Computed values

Ag2N2C2SO [Pm] by r2SCAN+D3(BJ) (remark: doubtful) -> hole effective mass (harmonic mean over directions) 0.811 m0
InSbGeSe4 [R3m] by vdW-DF2 -> hole effective mass (harmonic mean over directions) 0.618 m0
Mg2SiTeSe3 [Cm] by HLE16 -> hole effective mass (harmonic mean over directions) 1.598 m0
CaLaPTe [R3m] by LDA -> hole effective mass (harmonic mean over directions) 0.363 m0